Calculated properties

Q: What does DFT-r2SCAN give for Chevrel-type CdMo$_{6}$Se$_{8}$?
A: The theoretical energy gap is 0.00 eV.

Q: What does PBEsol, Reuss's bound at 300 K give for CaRu2P2 [I4/mmm]?
A: The bulk modulus in the Reuss approximation at 300 K calculated with the PBEsol functional is 103.1 GPa.

Task: estimate the r2SCAN+U+rVV10 result for cubic Cs$_{2}$MnBr$_{6}$ [Fm-3m].
Answer: theoretical energy gap 0.52 eV

Task: estimate the DFT-r2SCAN result for tetragonal CaYCo$_{4}$B$_{4}$ [P4/mmm].
Answer: theoretical energy gap 0.00 eV

Task: estimate the DFT-r2SCAN result for Pa3Ir3Sb4 [I-43d].
Answer: density 13.00 g/cm³, formation energy with respect to competing phases -168 meV/atom and cohesive energy 5.97 eV atom⁻¹

Task: estimate the DFT-r2SCAN result for V2MoRh9 [R3m].
Answer: formation energy from the elements -0.36 eV atom⁻¹

Q: What does GW (G0W0 from r2SCAN) give for trigonal Mg$_{2}$Al$_{2}$Se$_{5}$ [P-3m1]?
A: The theoretical energy gap is 2.80 eV.

Task: estimate the DFT-r2SCAN result for Li2PbGeO4 [I-42m].
Answer: density 6.14 g/cm³, formation energy with respect to competing phases 35 meV/atom and cohesive energy 4.53 eV atom⁻¹

Q: What does DFT-r2SCAN give for tetragonal Ta$_{4}$N$_{5}$ [I4/m]?
A: The electrical resistivity due to phonon scattering at 300 K along the least resistive direction is 47.41 μΩ cm, the resistivity anisotropy ρ$_{max}$/ρ$_{min}$ is 2.41, the electrical resistivity due to phonon scattering at 77 K, calculated with Ziman's formula and the r2SCAN functional is 15.85 μΩ cm, the r2SCAN relative temperature coefficient of the electron-phonon resistivity, d(ln ρ)/dT, at 300 K is 0.36 % per K, the Drude relaxation time at 300 K (r2SCAN) is 2.2 fs and the unscreened plasma frequency ω$_{p}$ from the r²SCAN functional is 5.35 eV.

Task: estimate the phonons alone in r2SCAN, at 300 K result for the scandium thallium nitride Sc2TlN [P6_3/mmc].
Answer: mean free path of conduction electrons at 300 K with the r2SCAN meta-GGA 6.8 nm

Task: estimate the DFT-r2SCAN result for the (210) surface of ZrCu2Cd [Fm-3m].
Answer: WF 3.81 eV

Task: estimate the DFT-PBEsol result for rhombohedral Ni$_{5}$Be$_{4}$Si$_{3}$ [R-3m].
Answer: magnetic moment 0.00 Bohr magnetons per atom